rhombohedral HfTaNb2N4 (No. 166) by AM05 → mean density of states in a window of roughly ±0.2 eV centred on EF 0.372 states/eV per atom